Computed values

With DFT-LDA, we obtain for InAuHf (F-43m, cubic) a mean electron effective mass of 0.32 m_e.

Calculations on Mg2GeO4 (Imma) with r2SCAN meta-GGA yield a mean electron effective mass of 0.34 m_e.

With r2SCAN meta-GGA, we obtain for PdCa2H4 (I4/mmm, tetragonal) a mean electron effective mass of 0.24 m_e.

With TM, we obtain for MgCd4S2Se3 (R3m) a mean electron effective mass of 0.13 m_e.

With vdW-DF-C09, we obtain for Zn2AsI (I-42d, tetragonal) a mean electron effective mass of 0.10 m_e.

With PBEsol+D3(BJ), we obtain for AuCsClF2 (C2/m, monoclinic) a mean electron effective mass of 4.42 m_e.

With r2SCAN+D3(BJ), we obtain for Ca2SrBaO8 (C2/m, monoclinic) (remark: doubtful) a mean electron effective mass of 0.82 m_e.

Calculations on BaSWO6 (P3, trigonal) with MS0 yield a mean electron effective mass of 1.27 m_e.

With DFT (PBEsol), we obtain for B5N4As (I-4) (remark: doubtful) a mean electron effective mass of 0.34 m_e.

With optB88-vdW, we obtain for RbCdSbBr5Cl (P1) (remark: doubtful) a mean electron effective mass of 1.10 m_e.

Calculations on SrH2PbO2BrCl (Cm) with DFT (PBEsol) yield a mean electron effective mass of 0.68 m_e.

With r2SCAN meta-GGA, we obtain for Pb5SnS2Se4 (C2/m, monoclinic) (remark: doubtful) a mean electron effective mass of 0.15 m_e.

Calculations on Zn4Se2STe (I-42m, tetragonal) with WC+SOC yield a mean electron effective mass of 0.09 m_e.

With DFT (PBEsol), we obtain for ZrLiCsBr4Cl2 (C2, monoclinic) (remark: doubtful) a mean electron effective mass of 3.04 m_e.

With r2SCAN+D3(BJ), we obtain for Mg3Te2S (Cm, monoclinic) a mean electron effective mass of 0.27 m_e.

Calculations on ZnCdMg2Te4 (Pmm2, orthorhombic) with r2SCAN meta-GGA yield a mean electron effective mass of 0.16 m_e.

With DFT (PBEsol), we obtain for MgSi2O5 (Cmcm) a mean electron effective mass of 0.46 m_e.

With N12, we obtain for GaNaFr2ClF5 (I4mm, tetragonal) a mean electron effective mass of 0.47 m_e.

With LAK, we obtain for RuTaP (F-43m, cubic) a mean electron effective mass of 0.31 m_e.

With r2SCAN+D3(BJ), we obtain for Zn3CdO4 (Pmm2, orthorhombic) a mean electron effective mass of 0.13 m_e.

With r2SCAN meta-GGA, we obtain for Sc3GaAl2N6 (P-3m1) a mean electron effective mass of 0.43 m_e.

With TASK, we obtain for Al4NAs2Sb (I-4, tetragonal) a mean electron effective mass of 0.21 m_e.

Calculations on Mg2RbKAs2 (P4mm, tetragonal) with rMGGAC yield a mean electron effective mass of 0.23 m_e.

Calculations on ScCuSnS3 (Cmc21) with r2SCAN meta-GGA yield a mean electron effective mass of 0.75 m_e.

With MGGAC, we obtain for Cs3SbF6 (R3) (remark: doubtful) a mean electron effective mass of 1.42 m_e.

Calculations on MgInBr2Cl (P4/mmm) with DFT-LDA yield a mean electron effective mass of 0.28 m_e.

With r2SCAN meta-GGA, we obtain for Hg4Zn2Se3S3 (P1, triclinic) a mean electron effective mass of 0.05 m_e.

Calculations on MgCaSeS (Amm2, orthorhombic) with DFT-LDA (remark: doubtful) yield a mean electron effective mass of 0.54 m_e.

Calculations on Sc2Se3 (C2/m, monoclinic) with r2SCAN meta-GGA (remark: doubtful) yield a mean electron effective mass of 0.85 m_e.

With r2SCAN meta-GGA, we obtain for ScHgRbF6 (P312, trigonal) a mean electron effective mass of 0.92 m_e.

With HISS, we obtain for Mg4STeSe2 (Amm2, orthorhombic) a mean electron effective mass of 0.24 m_e.

With rVV10, we obtain for Hf3S5Se (R3, rhombohedral) a mean electron effective mass of 0.60 m_e.